- gaseous Al(SH)2⁺, singlet, cation of: bis(sulfanyl)aluminium: ωB97X-D3(BJ) aluminum–sulfur distance (centre to ligand) 2.101 Å, bond angle ∠(S–Al–S) 178 °
- gaseous Al(SH), name: (sulfanyl)aluminium: ωB97X-D3(BJ) Al–S distance 2.235 Å